Simulation summary

VLiNaO2 [No. 8], uniaxial [010] strain of +1.5%
functional: GGA-PBE
density of states within about 0.4 eV of the Fermi energy: 0.470 states/eV per atom
largest local magnetic moment (spin contribution): 1.796 μ_B
E(ε) − E(0): 1.376 meV per atom
axial stress under uniaxial loading (tensile positive): 2.437 GPa

LaYO3 (lanthanum yttrium oxide) [No. 156]
functional: HSE03
computed minimum direct band gap: 5.715 eV